DFT results

HSE run on anatase TiO2 (space group I4_1/amd), +0.75% uniaxial strain parallel to [100] finished: calculated energy gap = 3.61 eV [observed: unstrained TiO2 (anatase, I41/amd): band gap 3.2 eV (bulk value)]
PBEsol+DMFT run on NiPSe3 (space group C2/m), +3.6% (001) biaxial strain (remark: not the ground state) finished: calculated energy gap = 1.76 eV [observed: unstrained NiPSe3 (C2/m): optical gap 1.2 eV]